Calculated properties

Compound	Symmetry	Case	Method	Result
(111) Pd2P surface	Fm-3m, No. 225	t_film = 9.8 Å	PBEsol+DMFT	largest persistent d-electron local moment in the paramagnet 0.025 μ_B; largest instantaneous d-shell moment m_inst 0.807 μ_B; quasiparticle mass renormalisation 1.037
CoGaGe	P4/nmm, No. 129	-	PBEsol+DMFT	largest persistent d-electron local moment in the paramagnet 0.285 μ_B; largest instantaneous d-shell moment m_inst 1.376 μ_B
MnGaGe	P4/nmm, No. 129	Fe replacing Mn (Fe(Mn)), 1 out of 8	PBEsol+DMFT	largest persistent d-electron local moment in the paramagnet 2.486 μ_B; largest instantaneous d-shell moment m_inst 2.942 μ_B
(001) Pd2Ni surface	I4/mmm, No. 139	t_film = 10.9 Å	PBEsol+DMFT	largest persistent d-electron local moment in the paramagnet 0.723 μ_B; largest instantaneous d-shell moment m_inst 1.059 μ_B; quasiparticle mass renormalisation 2.146
hP12-WB2	P63/mmc	V substituting for W, 1 in 16	PBEsol+DMFT	largest persistent d-electron local moment in the paramagnet 0.140 μ_B; largest instantaneous d-shell moment m_inst 1.784 μ_B
(11-20) Mn2AsSb surface	P-6m2, No. 187	t_film = 7.5 Å	PBEsol+DMFT	largest persistent d-electron local moment in the paramagnet 3.661 μ_B; largest instantaneous d-shell moment m_inst 3.792 μ_B
calcite-type FeBO3	R-3c	-	PBEsol+DMFT	largest persistent d-electron local moment in the paramagnet 4.729 μ_B; largest instantaneous d-shell moment m_inst 4.753 μ_B
Pd9Ni2Te	P4/mmm, No. 123	Mn replacing Pd (Mn(Pd)) (site 2 of 4), 1 out of 18	PBEsol+DMFT	largest persistent d-electron local moment in the paramagnet 4.064 μ_B; largest instantaneous d-shell moment m_inst 4.136 μ_B
(10-10) Y2RuFe3 surface	P63/mmc, No. 194	t_film = 8.7 Å	PBEsol+DMFT	largest persistent d-electron local moment in the paramagnet 2.029 μ_B; largest instantaneous d-shell moment m_inst 2.439 μ_B
K3NbSeTe3	R3m	neutral Te vacancy, 32-atom cell	PBEsol+DMFT	largest persistent d-electron local moment in the paramagnet 1.866 μ_B; largest instantaneous d-shell moment m_inst 2.311 μ_B
LiMnPt2Sn2	P-4m2, No. 115	-	PBEsol+DMFT	largest persistent d-electron local moment in the paramagnet 3.846 μ_B; largest instantaneous d-shell moment m_inst 3.956 μ_B
Fe3RhCo2	P4/mmm, No. 123	-	PBEsol+DMFT	largest persistent d-electron local moment in the paramagnet 2.567 μ_B; largest instantaneous d-shell moment m_inst 2.791 μ_B
scheelite-type calcium molybdenum oxide	I41/a, No. 88	Ta replacing Ca (Ta(Ca)), 1 out of 4	PBEsol+DMFT	largest persistent d-electron local moment in the paramagnet 0.874 μ_B; largest instantaneous d-shell moment m_inst 1.647 μ_B
YFe2BSi	I4mm, No. 107	neutral antisite Si on the B sublattice (Si(B)), supercell size: 25 atoms	PBEsol+DMFT	largest persistent d-electron local moment in the paramagnet 1.293 μ_B; largest instantaneous d-shell moment m_inst 2.091 μ_B
SrMn2Ge2	I4/mmm, No. 139	Al replacing Ge (Al(Ge)), 1 out of 10	PBEsol+DMFT	largest persistent d-electron local moment in the paramagnet 3.455 μ_B; largest instantaneous d-shell moment m_inst 3.618 μ_B
Fe6Co5Ni	P-3m1	(10-10) surface, 3.4 Å film	PBEsol+DMFT	largest persistent d-electron local moment in the paramagnet 2.763 μ_B; largest instantaneous d-shell moment m_inst 2.908 μ_B